Calculated properties

[r2SCAN meta-GGA] amorphous Ga-Zn oxide (Ga:Zn = 1:5), Ga atom (bonded to 4 O; 2.28 Å from the defect) at interstitial H (charge -1; as a hydroxyl; nearest metals Zn at 2.2 Å, Ga at 2.3 Å, Zn at 2.5 Å, Zn at 2.6 Å and Zn at 2.7 Å) (remark: such values missed their lab check; a learned potential made the glass; metals trap two of the electrons, and in HSE06 such forms are almost never as stable as charge +1; includes a lasting rearrangement of the glass): C_Q (e²qQ/h) of ⁷¹Ga = 19.9 MHz, EFG asymmetry parameter η = 0.44
[RPBE//rev-vdW-DF2] dissociation of adsorbed CH3CCHCCH3 into adsorbed CH3CCHCCH2 and H on the Co/Si-terminated CoSi(100) surface (remark: not checked against measurements): ΔE_rxn (species adsorbed separately) = -0.11 eV